## H at the Σ9 (221)[1-10] symmetric tilt grain boundary in fcc Cu, interstitial, 5.21 solute atoms per nm²
r2SCAN results
shortest H-Cu contact: 1.79 angstrom
net Bader charge of the H solute atom: -0.27 e
grain boundary expansion relative to the clean boundary, measured along the boundary normal: 0.08 angstrom